First-principles data

We ran HSE06 on Ti-adjacent fourfold vacancy in the HfO2 lattice at a Δμ(O) of −4 eV and found that its relaxation energy for the first trapped electron is 1.10 eV and its optical trap depth E_opt for the first electron is 3.52 eV.